Computed values

Au2AgSb (P4/mmm)
functional: LDA
lowest zone-center optical phonon frequency (negative if imaginary): 78.45 1/cm

C₁₂H₆Se₆ (C2/c)
functional: r2SCAN+D3(BJ)
lowest zone-center optical phonon frequency (negative if imaginary): 32.98 1/cm

Mg₆PbO₈ (Fm3̄m)
functional: PBEsol
lowest zone-center optical phonon frequency (negative if imaginary): 143.8 1/cm

Al₂SnTe (I4̄2d)
functional: SevenNet-0 (machine-learned potential)
lowest zone-center optical phonon frequency (negative if imaginary): 60.86 1/cm

Mg₂SnSe₄ (I4̄2m)
functional: BLYP+D3(BJ)
lowest zone-center optical phonon frequency (negative if imaginary): 80.60 1/cm

Rb₂KNF₆ (Fm3̄m)
functional: PET-MAD-S 1.6 (machine-learned potential)
lowest zone-center optical phonon frequency (negative if imaginary): -151.2 1/cm

TaSSe, 2D sheet, uniaxial Δa/a0 = +3%, with a the shortest lattice vector
functional: LDA
lowest zone-center optical phonon frequency (negative if imaginary): 154.4 1/cm

CuCo₂Al₃ (I4/mmm)
functional: PBEsol
lowest zone-center optical phonon frequency (negative if imaginary): 139.5 1/cm

silver indium telluride (P3m1)
functional: PET-OMAD-S (machine-learned potential)
lowest zone-center optical phonon frequency (negative if imaginary): 25.12 1/cm

Mn2Nb2Cr3Ru (Pmmm)
functional: MACE-MPA-0 (machine-learned potential)
lowest zone-center optical phonon frequency (negative if imaginary): 112.7 1/cm

Sn₅OTe₄ (R3̄m)
functional: MACE-MPA-0 (machine-learned potential)
lowest zone-center optical phonon frequency (negative if imaginary): -223.3 1/cm

LiAg₂TlSe₂ (P3̄m1)
functional: PBEsol
lowest zone-center optical phonon frequency (negative if imaginary): 25.05 1/cm

Ti₃Cu₂NiGa₂Al (Amm2)
functional: SevenNet-0 (machine-learned potential)
lowest zone-center optical phonon frequency (negative if imaginary): 93.75 1/cm

LaIrCu (Imma)
functional: PET-MAD-S 1.6 (machine-learned potential)
lowest zone-center optical phonon frequency (negative if imaginary): 66.25 1/cm

CdSnZn2O4 (Pmm2)
functional: MACE-MPA-0 (machine-learned potential)
remark: doubtful: it relaxed to a cell whose proportions differ from the given one's by over 8%
lowest zone-center optical phonon frequency (negative if imaginary): -88.44 1/cm

Ti₂Al₃ (I4/mmm)
functional: PBEsol
lowest zone-center optical phonon frequency (negative if imaginary): 120.9 1/cm